Calculated properties

* orthorhombic CoNiCu3 in Imm2, strained +1.8% in shear between [001] and [010]: PBEsol magnetic moment 0.37 μB/atom
* tetragonal ZnCoC4N4Se4 in I-4: LDA magnetic moment 0.21 μB/atom
* Na2CuTlF6 in Fm-3m: PBEsol magnetic moment 0.03 μB/atom
* CaCu2VS4 in I-42m, at 3 GPa: SCAN magnetic moment 0.12 μB/atom
* tetragonal manganese telluride (MnTe) in I4/m: PBEsol magnetic moment 1.31 μB/atom
* Mn2Fe3Ni2 in I4mm, -3% biaxial strain in the (110) plane, other dimensions held: HSE06 magnetic moment 1.90 μB/atom
* orthorhombic C6H15Cl3CuN2O in Pna21, at a pressure of 1 GPa: rVV10 magnetic moment 0.04 μB/atom
* tetragonal Sc3Cu4 in I4/mmm, under biaxial strain of -1.6% in the (001) plane: r²SCAN+rVV10 magnetic moment 0.15 μB/atom